Calculations on near-interfacial H_i defect in an a-HfO₂/a-InGa₃Zn₂O₈ stack (on the a-InGa₃Zn₂O₈ side, 4.9 Å from interface 1, bonds: 1 O at charge +1, 1 Ga and 1 Zn at charge -1) with TASK (remark: one site in one model; shallow levels aren't counted; its depth differs with its charge) yield a stable charge state across the a-InGa₃Zn₂O₈ band gap of 1 e.
Calculations on Sn on Ga's site with added H near the interface of amorphous Al2O3 on amorphous InGa3Zn2O8 (6.3 Å into the amorphous InGa3Zn2O8 from interface 1) with TASK (remark: one site in one model; shallow levels aren't counted; includes a wider rearrangement of the stack; its depth differs with its charge) yield a stable charge state across the a-InGa₃Zn₂O₈ band gap of 2 e.